Computed values

## KLi6UO6 (space group R-3m)
r²SCAN+U shifted to the HSE06 gap results
direct optical absorption onset E_onset at 1 μm⁻¹: 5.60 eV
calculated absorption edge offset above E_g: 1.48 eV
direct optical absorption onset E_onset at 10 μm⁻¹: 5.97 eV
linear absorption coefficient (direct transitions, 589 nm): 0.00 per μm
ideal PCE at 0.5 μm absorber thickness (direct transitions only): 0.0 %

## cesium barium tin oxide Cs2BaSnO4 (space group I-4)
r²SCAN+rVV10 shifted to the HSE06 gap results
direct optical absorption onset E_onset at 1 μm⁻¹: 4.67 eV
calculated absorption edge offset above E_g: 0.45 eV
direct optical absorption onset E_onset at 10 μm⁻¹: 5.23 eV
linear absorption coefficient (direct transitions, 589 nm): 0.00 per μm
ideal PCE at 0.5 μm absorber thickness (direct transitions only): 0.0 %

## RbCuHF6 (space group P1)
r²SCAN shifted to the HSE06 gap results
direct optical absorption onset E_onset at 1 μm⁻¹: 3.09 eV
calculated absorption edge offset above E_g: 0.00 eV
direct optical absorption onset E_onset at 10 μm⁻¹: 3.26 eV
linear absorption coefficient (direct transitions, 589 nm): 0.00 per μm
ideal PCE at 0.5 μm absorber thickness (direct transitions only): 3.5 %

## cesium cadmium palladium fluoride Cs2CdPdF6 (space group I4/mmm)
r²SCAN shifted to the HSE06 gap results
direct optical absorption onset E_onset at 1 μm⁻¹: 3.43 eV
calculated absorption edge offset above E_g: 0.18 eV
direct optical absorption onset E_onset at 10 μm⁻¹: 5.64 eV
linear absorption coefficient (direct transitions, 589 nm): 0.00 per μm
ideal PCE at 0.5 μm absorber thickness (direct transitions only): 1.4 %

## Rb2CuF5 (space group P4/mmm)
r²SCAN shifted to the HSE06 gap results
direct optical absorption onset E_onset at 1 μm⁻¹: 4.24 eV
calculated absorption edge offset above E_g: 0.65 eV
direct optical absorption onset E_onset at 10 μm⁻¹: 4.27 eV
linear absorption coefficient (direct transitions, 589 nm): 0.00 per μm
ideal PCE at 0.5 μm absorber thickness (direct transitions only): 0.0 %

## Cs3B3Se10 (space group P-1)
r²SCAN+rVV10 shifted to the HSE06 gap results
direct optical absorption onset E_onset at 1 μm⁻¹: 2.96 eV
calculated absorption edge offset above E_g: 0.22 eV
direct optical absorption onset E_onset at 10 μm⁻¹: 3.26 eV
linear absorption coefficient (direct transitions, 589 nm): 0.00 per μm
ideal PCE at 0.5 μm absorber thickness (direct transitions only): 4.8 %

## Cu3RhF9 (space group Cc)
r²SCAN shifted to the HSE06 gap results
direct optical absorption onset E_onset at 1 μm⁻¹: 3.50 eV
calculated absorption edge offset above E_g: 0.03 eV
direct optical absorption onset E_onset at 10 μm⁻¹: 3.89 eV
linear absorption coefficient (direct transitions, 589 nm): 0.00 per μm
ideal PCE at 0.5 μm absorber thickness (direct transitions only): 0.7 %

## TiSeO3F2 (space group P21/c)
r²SCAN+rVV10 shifted to the HSE06 gap results
direct optical absorption onset E_onset at 1 μm⁻¹: 4.46 eV
calculated absorption edge offset above E_g: 0.03 eV
direct optical absorption onset E_onset at 10 μm⁻¹: 4.82 eV
linear absorption coefficient (direct transitions, 589 nm): 0.00 per μm
ideal PCE at 0.5 μm absorber thickness (direct transitions only): 0.0 %

## CaClCuO3Sm (space group P4/nmm)
r²SCAN shifted to the HSE06 gap results
remark: 4f levels left out
direct optical absorption onset E_onset at 1 μm⁻¹: 3.58 eV
calculated absorption edge offset above E_g: 0.83 eV
direct optical absorption onset E_onset at 10 μm⁻¹: 3.58 eV
linear absorption coefficient (direct transitions, 589 nm): 0.00 per μm
ideal PCE at 0.5 μm absorber thickness (direct transitions only): 0.7 %

## F2IRbTl2 (space group P21/m)
r²SCAN shifted to the HSE06 gap + SOC results
direct optical absorption onset E_onset at 1 μm⁻¹: 3.42 eV
calculated absorption edge offset above E_g: 0.11 eV
direct optical absorption onset E_onset at 10 μm⁻¹: 3.63 eV
linear absorption coefficient (direct transitions, 589 nm): 0.00 per μm
ideal PCE at 0.5 μm absorber thickness (direct transitions only): 1.5 %

## Cl5FFr2V (space group I4mm)
r²SCAN+U+rVV10 shifted to the HSE06 gap results
direct optical absorption onset E_onset at 1 μm⁻¹: 3.31 eV
calculated absorption edge offset above E_g: 0.50 eV
direct optical absorption onset E_onset at 10 μm⁻¹: 3.51 eV
linear absorption coefficient (direct transitions, 589 nm): 0.00 per μm
ideal PCE at 0.5 μm absorber thickness (direct transitions only): 2.5 %

## C20H26Cl4F2N8P4 (space group P-1)
r²SCAN+rVV10 shifted to the HSE06 gap results
direct optical absorption onset E_onset at 1 μm⁻¹: 4.85 eV
calculated absorption edge offset above E_g: 0.05 eV
direct optical absorption onset E_onset at 10 μm⁻¹: 5.43 eV
linear absorption coefficient (direct transitions, 589 nm): 0.00 per μm
ideal PCE at 0.5 μm absorber thickness (direct transitions only): 0.0 %

## radium strontium aluminum oxide RaSrAl4O8 (space group Imm2)
r²SCAN shifted to the HSE06 gap results
direct optical absorption onset E_onset at 1 μm⁻¹: 6.63 eV
calculated absorption edge offset above E_g: 0.65 eV
direct optical absorption onset E_onset at 10 μm⁻¹: 7.22 eV
linear absorption coefficient (direct transitions, 589 nm): 0.00 per μm
ideal PCE at 0.5 μm absorber thickness (direct transitions only): 0.0 %

## cesium magnesium bromide Cs3Mg2Br7 (space group I4/mmm)
r²SCAN+rVV10 shifted to the HSE06 gap results
direct optical absorption onset E_onset at 1 μm⁻¹: 4.74 eV
calculated absorption edge offset above E_g: 0.26 eV
direct optical absorption onset E_onset at 10 μm⁻¹: 6.14 eV
linear absorption coefficient (direct transitions, 589 nm): 0.00 per μm
ideal PCE at 0.5 μm absorber thickness (direct transitions only): 0.0 %

## Ra2UF8 (space group C2/m)
r²SCAN+U shifted to the HSE06 gap results
direct optical absorption onset E_onset at 1 μm⁻¹: 4.72 eV
calculated absorption edge offset above E_g: 1.11 eV
direct optical absorption onset E_onset at 10 μm⁻¹: 7.12 eV
linear absorption coefficient (direct transitions, 589 nm): 0.00 per μm
ideal PCE at 0.5 μm absorber thickness (direct transitions only): 0.0 %

## CaO3Se (space group P21/m)
r²SCAN shifted to the HSE06 gap results
direct optical absorption onset E_onset at 1 μm⁻¹: 4.83 eV
calculated absorption edge offset above E_g: 0.02 eV
direct optical absorption onset E_onset at 10 μm⁻¹: 5.38 eV
linear absorption coefficient (direct transitions, 589 nm): 0.00 per μm
ideal PCE at 0.5 μm absorber thickness (direct transitions only): 0.0 %